formula & symmetry & theory & remark & formation enthalpy [eV atom⁻¹] \\
\hline
D022 NbAl3 & I4/mmm & vdW-DF-cx & - & -0.4 \\
Al$_{8}$P$_{5}$As$_{3}$ & Pm & PBE & - & -0.6 \\
Pd$_{2}$Se$_{3}$S & P2$_{1}$ & optB88-vdW & doubtful: it includes the strain energy of another functional's geometry & -0.3 \\
Ni$_{2}$TlSe$_{2}$ & I4/mmm & PBE & - & -0.3 \\
AuGaSe$_{2}$ & I$\bar{4}$2m & PBE & - & -0.1 \\
ZrAl$_{5}$C$_{6}$ & C2/m & MACE-MPA-0 (machine-learned potential) & - & 0.3 \\
LiCaPbNbO$_{6}$ & F$\bar{4}$3m & PBEsol & - & -2.0 \\
Ni$_{4}$SiGe & P$\bar{6}$m2 & PBEsol & - & -0.4 \\
W2Se3Te & Pmn21 & r2SCAN+rVV10 & doubtful: it includes the strain energy of another functional's geometry & -0.4 \\
YScN2 & C2/m & PBEsol & - & -1.9 \\
Al$_{6}$P$_{5}$As & P$\bar{4}$m2 & PBEsol & - & -0.6 \\
NbPt$_{2}$Se$_{6}$ & P$\bar{3}$m1 & rev-vdW-DF2 & - & -0.5 \\
V4ZrN5 & R-3m & PBE & doubtful: it includes the strain energy of another functional's geometry & -1.3 \\
Pb$_{6}$C$_{5}$Ge & P3m1 & r2SCAN+rVV10 & doubtful: it includes the strain energy of another functional's geometry & 1.3 \\
Mn$_{2}$Pt$_{3}$Ni$_{3}$ & P4mm & PBEsol & - & -0.2 \\
InGaSbAs & P3m1 & RPBE+D3 & doubtful: it includes the strain energy of another functional's geometry & -0.1 \\